Simulation summary

Within DFT-PBEsol, Ti3Mo (Cmcm) is found to have a ΔE relative to Immm of 24.96 meV/atom.